Calculated properties

When NiZn2F6 (P-31m) is calculated with r2SCAN+rVV10, the magnetization M is 0.00 μB/atom.
We ran r²SCAN on RhRbF3 (Pm-3m) and found that its magnetization M is 0.20 μB/atom.
When PdTl5Pb2 (I4/m) is calculated with r²SCAN, the atomic volume is 28.4 Å³ per atom.
When PrNa3O3 (P63/mmc) is calculated with r²SCAN, the formation enthalpy is -2.00 eV/atom.